DFT results

formula & symmetry & system & method & remark & result \\
\hline
Bi$_2$O$_2$Te & I4/mmm & - & GGA-PBEsol & - & formation energy -0.95 eV atom⁻¹ \\
GaMg$_2$AgTe$_4$ & I-42m & - & r²SCAN & - & atomic volume 32.2 Å³ per atom \\
CdSnSbP & I212121 & - & r2SCAN+rVV10 & - & formation energy -0.06 eV atom⁻¹ \\
Zr$_{23}$S$_{32}$ & P1 & (001) face & the study of adsorption in HSE06+D4 (starting from r2SCAN's structures) & on one of two sides that nearly tie & H* adsorption energy ΔE$_{ads}$ (hybrid DFT, HSE06+D4) 0.07 eV \\
Mo$_2$O$_3$ & R-3c & (0001) face & r2SCAN+U+rVV10 & - & ionization potential 4.71 eV \\
PbHo2Te4 & P2/m & - & the study of doping limits (r2SCAN, against HSE06's band edges) & - & n-type Fermi-level limit below E$_C$ 0.635 eV; p-type pinning energy relative to the VBM 0.43 eV \\
NiLaAsH & P4/nmm & - & r²SCAN & - & density ρ 7.01 g/cm^3; energy relative to competing phases 68 meV atom⁻¹; cohesive energy E$_c$ 4.39 eV atom⁻¹; DOS at E$_F$ 0.65 per eV per atom \\
ZrHf$_2$P & P4$_2$/n & - & r²SCAN & - & formation energy -0.90 eV atom⁻¹ \\
GaInTe$_3$ & Cc & (010) face & the study of adsorption in HSE06+D4 (starting from r2SCAN's structures) & - & CO adsorption energy (HSE06+D4) -0.37 eV \\
La3Rh2 & R-3 & - & r²SCAN & the magnetic order is undecided & maximum local moment m$_{max}$ 0.02 μ_B; μ_0M_s 0.02 T; magnitude of the spin polarisation P at the Fermi energy 11 % \\
spinel Rh$_2$NiS$_4$ & - & - & r²SCAN & - & atomic volume 16.2 Å³ per atom \\
HgPbAg$_2$TeSe$_3$ & Cm & - & r2SCAN+rVV10 & - & density ρ 6.92 g/cm^3; energy relative to competing phases 131 meV atom⁻¹; cohesive energy E$_c$ 2.75 eV atom⁻¹; DOS at E$_F$ 0.13 per eV per atom \\